MoTa₄S₁₀, sheet, biaxial in-plane strain ε = +0.8% | DFT-LDA | density of states within about 0.2 eV of the Fermi level: 0.515 states/eV per atom
bcc iron (Im3̄m), under biaxial strain of +2% in the (001) plane | DFT (PBE) | magnetic moment: 2.27 μB/atom [measured: unstrained Fe (Im-3m): saturation moment per atom = 2.221 μB (0 K)]
ReSSe, sheet, on the lattice of WSSe | DFT (PBE) | density of states within about 0.2 eV of the Fermi level: 1.270 states/eV per atom
B2 CoGa (Pm-3m), +3% biaxial strain in the (110) plane | DFT (PBE) | density of states within about 0.2 eV of the Fermi level: 0.643 states/eV per atom | mean Fermi velocity: 2.675 10⁵ m/s | energy relative to the unstrained cell: 18.41 meV/atom | mean in-plane stress, positive in tension: 7.814 GPa
beta-Cu2P2O7 (C2/m), -1% biaxial strain in the (100) plane | CHGNet 0.3.0 (machine-learned potential) (remark: not the ground state) | energy relative to the unstrained cell: 0.744 meV/atom | mean in-plane stress, positive in tension: -1.114 GPa
Zr₂PbBaO₆ (Pmm2) | MACE-MPA-0 (machine-learned potential) | bulk modulus: 137 GPa
TiHfCaEuO₆ (F4̄3m) | DFT (PBE) | volume: 12.9 Å³/atom
Ru₂CaBaO₆ (I4̄2m) | MACE-MPA-0 (machine-learned potential) | volume: 12.7 Å³/atom